Within r²SCAN+rVV10, hexagonal Mg(10-10)/trigonal La2O2Se(01-11) is found to have a shortest distance across the interface of 2.02 Å and an interface dipole of 0.958 eV. Within r²SCAN+rVV10 with HSE06 band edges, an orthorhombic Sr3Sn2O7(100)/defect chalcopyrite ZnIn2Se4(001) heterostructure, lattice match 3 is found to have a valence band offset (film relative to the substrate) of -1.06 eV and a conduction band offset (film relative to the substrate) of 1.25 eV. Within r²SCAN+rVV10, Im-3m Ta(110) on P212121 BaSiO3(001) (remark: this method failed a lab check: work of separation) is found to have a work of separation of 1.08 J m⁻². Within r²SCAN+rVV10, trigonal Ta2C(0001)/rhombohedral Sb2Te3(0001) (remark: this method failed a lab check: work of separation) is found to have a work of separation of 2.39 J m⁻². Within r²SCAN+rVV10, Cmcm ZrSi2(021) on I4/mmm Nd2O2Te(103) (remark: this method failed a lab check: work of separation) is found to have a work of separation of 0.971 J m⁻². Within r²SCAN+rVV10 with HSE06 band edges, a tetragonal AlInAs2(001) [zincblende (100)]/P-AuBr(001) heterostructure is found to have a valence band offset (film relative to the substrate) of 1.39 eV and a conduction band offset (film relative to the substrate) of 0.282 eV. an orthorhombic ZnGeN2(010)/orthorhombic Sr2Si(001) heterostructure was studied in r²SCAN+rVV10 with HSE06 band edges, where its valence band offset (film relative to the substrate) equals -1.95 eV and its conduction band offset (film relative to the substrate) equals 0.522 eV. the body-centered cubic Nb(110)/cubic RuSi(110) interface was studied in r²SCAN+rVV10 with HSE06 band edges (remark: this method failed a lab check: a barrier's change between two metals on one substrate), where its Φ_Bn equals 0.416 eV and its Φ_Bp equals 0.280 eV. F-43m AlP(110) on R-3m KNdS2(10-14) was studied in r²SCAN+rVV10 with HSE06 band edges (remark: 4f levels left out), where its valence band offset (film relative to the substrate) equals 0.408 eV and its conduction band offset (film relative to the substrate) equals -0.399 eV. a monoclinic Mg3P2O8(011)/monoclinic HfZrO4(10-2) [ferroelectric hafnia (210)] heterostructure was studied in r²SCAN+rVV10 with HSE06 band edges, where its valence band offset (film relative to the substrate) equals -1.73 eV and its conduction band offset (film relative to the substrate) equals -0.210 eV. Within r²SCAN+rVV10, orthorhombic Ag2GeS3(100)/orthorhombic BaB2Se6(001) is found to have a work of separation of 0.245 J m⁻², a shortest distance across the interface of 3.25 Å and an interface dipole of 0.170 eV. monolayer TiS3 on Cu(110) was studied in r²SCAN+rVV10 with HSE06 band edges (remark: the sheet didn't stay whole; this method failed a lab check: a barrier's change between two contacts, against spectra), where its Φ_Bn equals 0.481 eV and its Φ_Bp equals 0.634 eV. the 2D heterostructure TeO2/InSe was studied in r²SCAN+rVV10, where its interlayer binding energy equals 13.1 meV/Å², its van der Waals gap equals 3.13 Å and its interface dipole equals -0.0390 eV. a rhombohedral IrF3(01-12)/tetragonal CuInSe2(101) heterostructure was studied in r²SCAN+rVV10 with HSE06 band edges, where its valence band offset (film relative to the substrate) equals -0.285 eV and its conduction band offset (film relative to the substrate) equals 2.20 eV. orthorhombic Cu3Ge(100)/orthorhombic YFeO3(110) was studied in r²SCAN+rVV10, where its shortest distance across the interface equals 1.88 Å and its interface dipole equals 0.465 eV. Within r²SCAN+rVV10, tetragonal NbPd3(001)/Nowotny–Juza LiZnP(110) (remark: this method failed a lab check: work of separation) is found to have a work of separation of 2.54 J m⁻². Within r²SCAN+rVV10, Pnnm PtGe2(110) on P4/nmm LaCuOS(001) is found to have a shortest distance across the interface of 2.32 Å and an interface dipole of 0.0270 eV. Ga on amorphous ZrO2 was studied in r²SCAN (remark: a learned potential made the glass; this method failed a lab check: effective work function on HfO₂), where its EWF equals 3.97 eV. cubic MgTe2(110)/cubic NaCl(100) was studied in r²SCAN+rVV10, where its work of separation equals 0.211 J m⁻², its shortest distance across the interface equals 2.48 Å and its interface dipole equals 1.26 eV. scheelite-type CaWO4(001)/rhombohedral Sb2Te3(0001) was studied in r²SCAN+rVV10, where its work of separation equals 0.279 J m⁻², its shortest distance across the interface equals 3.22 Å and its interface dipole equals 0.187 eV. Within r²SCAN+rVV10, orthorhombic RuB2(110)/L-Mg2NF(101) is found to have a shortest distance across the interface of 1.46 Å and an interface dipole of 2.38 eV. Within HSE06 with r²SCAN's spin-orbit shift, the 2D heterostructure SnSe2/Cu2WS4 is found to have a calculated E_g(bottom layer) of 2.48 eV and a calculated E_g(top layer) of 1.45 eV. Sc3Hf5N8 (R-3m) was studied in r²SCAN, where its calculated energy band gap equals 0.00 eV. C2/m TaSb2(20-1) on Fm-3m KCl(100) was studied in r²SCAN+rVV10 (remark: this method failed a lab check: work of separation), where its work of separation equals 0.229 J m⁻². Within a dielectric-dependent hybrid + SOC, BiAl0.5Lu0.5O3/KTa0.75Nb0.25O3 on K0.5Na0.5SbO3(001) is found to have a valence band offset (first layer relative to the second layer) of 0.615 eV, a calculated E_g(first layer) of 3.41 eV and a calculated E_g(second layer) of 3.56 eV. Within r²SCAN+rVV10, bct In(101)/bcc Cr(110), lattice match 4 is found to have a work of separation of 2.57 J m⁻², a shortest distance across the interface of 2.77 Å and a ΔΦ (film relative to the substrate) of -0.858 eV. Within r²SCAN+rVV10 with HSE06 band edges, a trigonal AgScSe2(0001)/TiO2(110) [P4_2/mnm] heterostructure, lattice match 2 is found to have a valence band offset (film relative to the substrate) of 2.82 eV and a conduction band offset (film relative to the substrate) of 0.800 eV. Within r²SCAN+rVV10 with HSE06 band edges, a Mo(110)/KCl(001) stack is found to have a Φ_Bn of 2.23 eV. cubic YH2(111)/trigonal PtS2(0001) was studied in r²SCAN+rVV10, where its shortest distance across the interface equals 2.83 Å and its interface dipole equals -2.27 eV. Within r²SCAN, CaPbF4 (P4/mmm) is found to have a bulk modulus of 82 GPa. Within r²SCAN, LaNi2Al5 (Immm) is found to have an adhesion work on the Mg(0001) surface (r2SCAN meta-GGA) of 1.53 J m⁻². CsCl-type HoMg(110)/cubic MgAu(110) was studied in r²SCAN+rVV10, where its work of separation equals 2.25 J m⁻², its shortest distance across the interface equals 2.80 Å and its ΔΦ (film relative to the substrate) equals -0.404 eV.